Simulation summary

According to PET-OMat-S (machine-learned potential), Ba3NiRu2Ir3Sb5As (P1, triclinic) has a heat of formation of -0.48 eV per atom.

At the r2SCAN+rVV10 level, Ni5O8 (C2/m) (remark: not the ground state; doubtful: it includes the strain energy of another functional's geometry) shows a heat of formation of -1.07 eV per atom.